First-principles data

GGA-PBEsol predicts that the (010) surface of Sn$_{4}$SeTe$_{3}$ (P2/c, #13) (8.8 Å film) has a surface energy of 0.32 J/m².